First-principles data

ordered LiTa₀.₅Nb₀.₅O₃ (R3, no. 146), Ti substitutional on Ta (TiTa), 1 in 4
functional: PBE
cell spin magnetic moment: 0.999 μ_B
largest atomic spin magnetic moment: 0.145 μ_B

ordered Ga₃.₅Al₀.₅NP₃ (Cm, no. 8), Si substitutional on N (SiN) (next to 3 Al and 1 Ga), 1 in 6
functional: r2SCAN+D4
cell spin magnetic moment: 1.071 μ_B
largest atomic spin magnetic moment: 0.171 μ_B

cubic WO₃, N substitutional on O (NO), 1 in 24
functional: RPBE
cell spin magnetic moment: 1 μ_B
largest atomic spin magnetic moment: 0.455 μ_B

ordered RuGe₀.₅Si₀.₅ (P2₁, no. 4), Co substitutional on Ru (CoRu) (next to 3 Ge, 6 Ru and 4 Si), 1 in 16
functional: PBE
cell spin magnetic moment: 1 μ_B
largest atomic spin magnetic moment: 0.810 μ_B

alpha-PbO2-type ZnF₂, Cu substitutional on Zn (CuZn), 25% Cu
functional: r2SCAN
cell spin magnetic moment: 1 μ_B
largest atomic spin magnetic moment: 0.788 μ_B

AlN (Fm-3m), C substituting for N, 1 in 16
functional: PBEsol
remark: doubtful
cell spin magnetic moment: 0.344 μ_B
largest atomic spin magnetic moment: 0.084 μ_B

wadsleyite (Mg₂SiO₄) (Imma, no. 74), Cu substitutional on Mg (CuMg) (site 1 of 3), 1 in 8
functional: PBEsol
cell spin magnetic moment: 1 μ_B
largest atomic spin magnetic moment: 0.603 μ_B

sodium nickel titanium oxide (Na₂NiTiO₄) (P2/m, no. 10), neutral Na vacancy defect (VNa) (site 1 of 2), 32-atom cell
functional: PBE
cell spin magnetic moment: 7 μ_B

copper indium oxide (CuIn₂O₄) (Fd3̄m, no. 227), neutral In self-interstitial (Inᵢ), 28-atom cell
functional: LDA
cell spin magnetic moment: 0.901 μ_B
largest atomic spin magnetic moment: 0.339 μ_B

calcite-type CrBO₃, Cl substitutional on O (ClO), 16.7% Cl
functional: PBE
cell spin magnetic moment: 7 μ_B
largest atomic spin magnetic moment: 3.584 μ_B

Si-XII, neutral H at an interstitial site (Hᵢ), 32-atom cell
functional: LDA
remark: doubtful
cell spin magnetic moment: 0.000 μ_B
largest atomic spin magnetic moment: 0.000 μ_B

Cu2CoSnS4 (I-42m), Sb substituting for Co, 1 in 4
functional: PBEsol
remark: doubtful: the moment doesn't fit the electron count, so bands are partly filled on this k-mesh
cell spin magnetic moment: 2.849 μ_B
largest atomic spin magnetic moment: 1.803 μ_B

H2NiO2 (P-3m1), neutral H vacancy, 45-atom cell
functional: r2SCAN+rVV10
cell spin magnetic moment: 17 μ_B
largest atomic spin magnetic moment: 1.678 μ_B

rhombohedral FeF₃, Cl substitutional on F (ClF), 1 in 24
functional: WC
remark: not the ground state
cell spin magnetic moment: 39.92 μ_B
largest atomic spin magnetic moment: 4.175 μ_B

GaAl5N6 (R3), neutral Al vacancy (site 3 of 3), 48-atom cell
functional: revPBE+D3(BJ)
cell spin magnetic moment: 3 μ_B
largest atomic spin magnetic moment: 0.710 μ_B

ordered CdSe₀.₇₅Te₀.₂₅ (Cm, no. 8), Sb substitutional on Cd (SbCd) (site 1 of 4), 6.25% Sb
functional: PBE
remark: doubtful: the moment doesn't fit the electron count, so bands are partly filled on this k-mesh
cell spin magnetic moment: 0.781 μ_B
largest atomic spin magnetic moment: 0.206 μ_B

ordered Hf₀.₅Zr₀.₅SiO₄ (I4̄m2, no. 119), Al substitutional on Si (AlSi) (site 1 of 2), 1 in 6
functional: PBE
remark: doubtful: the moment doesn't fit the electron count, so bands are partly filled on this k-mesh
cell spin magnetic moment: 0.762 μ_B
largest atomic spin magnetic moment: 0.080 μ_B

hexagonal WSi₂ (P6₂22, no. 180), Mn substitutional on W (MnW), 1 in 9
functional: r2SCAN+rVV10
remark: doubtful: the moment doesn't fit the electron count, so bands are partly filled on this k-mesh
cell spin magnetic moment: 1.443 μ_B
largest atomic spin magnetic moment: 1.891 μ_B

montroydite (HgO), N substitutional on O (NO), 1 in 16
functional: LDA
cell spin magnetic moment: 1 μ_B
largest atomic spin magnetic moment: 0.662 μ_B

ordered In₀.₅Ga₀.₅N (P3m1, no. 156), neutral In vacancy defect (VIn) (site 1 of 2), 32-atom cell
functional: PBEsol
remark: doubtful: the moment doesn't fit the electron count, so bands are partly filled on this k-mesh
cell spin magnetic moment: 2.341 μ_B
largest atomic spin magnetic moment: 0.429 μ_B

defect chalcopyrite Ga₂MnS₄, Zn substitutional on Ga (ZnGa) (site 2 of 2), 10% Zn
functional: PBEsol
cell spin magnetic moment: 24 μ_B
largest atomic spin magnetic moment: 4.437 μ_B

magnesium tantalum niobium oxide (MgTaNbO₆) (P4̄2₁m, no. 113), neutral Mg-on-Ta antisite (MgTa), 36-atom cell
functional: PBE
remark: doubtful
cell spin magnetic moment: 0.000 μ_B
largest atomic spin magnetic moment: 0.000 μ_B

Nb-Co-Sn-Pb compound Nb₄Co₄Sn₃Pb (P4̄3m, no. 215), neutral Nb vacancy defect (VNb) (site 1 of 2), 24-atom cell
functional: LDA
cell spin magnetic moment: 0.926 μ_B
largest atomic spin magnetic moment: 0.264 μ_B

gold iodide (AuI) (P4₂/ncm, no. 138), Te substitutional on I (TeI), under +3% of biaxial strain in the (001) plane, 25% Te
functional: PBE+D3
remark: doubtful: the moment doesn't fit the electron count, so bands are partly filled on this k-mesh
cell spin magnetic moment: 0.667 μ_B
largest atomic spin magnetic moment: 0.240 μ_B